First-principles data

a-HfO$_2$ slab with 6.7 surface OH per nm², reaction O-[C6H12BO2]* + HfCl4 → O-HfCl3* + [C6H12BO2]Cl at a full inhibitor layer of pinacolborane (bound by HBpin + H* → BC6H12O2* + H2; 3.3 per nm²), less one molecule per cell,, simulation cell cross-section 1.19 nm² by rev-vdW-DF2//r2SCAN+rVV10 (remark: not checked against measurements; one patch of a glass that a learned potential made) => transition-state level, with the zero of energy at the separated reactants 0.74 eV, surface reaction barrier starting from the adsorbed state 1.26 eV, energy of the adsorbed products relative to the separated reactants 0.50 eV, overall reaction energy, separated reactants to separated products 0.92 eV